{"compound": "pyrite-type SnO2", "space_group": "Pa-3", "method": "ensemble Monte Carlo (on r2SCAN's valleys corrected by HSE06)", "drop in electron drift velocity from its peak to its value at twice the peak field [%]": 30, "peak electron drift velocity [10⁷ cm/s]": 2.85, "applied field needed to bring electrons to 90% of their highest drift velocity [kV/cm]": 210, "longitudinal electron mobility (∥ E, Monte Carlo) [cm²/(V s)]": 290, "threshold field Eth for peak electron velocity [kV/cm]": 270, "electron ⟨E⟩ at 300 kV/cm [eV]": 1.044}
{"compound": "ordered Mg₀.₁₂₅Zn₀.₈₇₅Se", "space_group": "No. 216", "method": "ensemble Monte Carlo (on r2SCAN's valleys corrected by HSE06)", "drop in electron drift velocity from its peak to its value at twice the peak field [%]": 32, "peak electron drift velocity [10⁷ cm/s]": 1.85, "applied field needed to bring electrons to 90% of their highest drift velocity [kV/cm]": 27, "longitudinal electron mobility (∥ E, Monte Carlo) [cm²/(V s)]": 790, "threshold field Eth for peak electron velocity [kV/cm]": 34, "electron ⟨E⟩ at 100 kV/cm [eV]": 1.130}
{"compound": "Li₂GeSe₃", "space_group": "No. 9", "method": "ensemble Monte Carlo (on r2SCAN's valleys corrected by HSE06)", "remark": "with couplings borrowed from higher states", "drop in electron drift velocity from its peak to its value at twice the peak field [%]": 10, "peak electron drift velocity [10⁷ cm/s]": 0.47, "applied field needed to bring electrons to 90% of their highest drift velocity [kV/cm]": 340, "longitudinal electron mobility (∥ E, Monte Carlo) [cm²/(V s)]": 25, "electron ⟨E⟩ at 100 kV/cm [eV]": 0.047, "mean electron velocity over the first 50 nm of travel (E = 100 kV/cm) [10⁷ cm/s]": 0.21}
{"compound": "ordered Mg₀.₅Zn₀.₅S", "space_group": "No. 115", "method": "ensemble Monte Carlo (on r2SCAN's valleys corrected by HSE06)", "drop in electron drift velocity from its peak to its value at twice the peak field [%]": 24, "peak electron drift velocity [10⁷ cm/s]": 1.82, "applied field needed to bring electrons to 90% of their highest drift velocity [kV/cm]": 90, "longitudinal electron mobility (∥ E, Monte Carlo) [cm²/(V s)]": 330, "threshold field Eth for peak electron velocity [kV/cm]": 120, "electron ⟨E⟩ at 100 kV/cm [eV]": 0.200}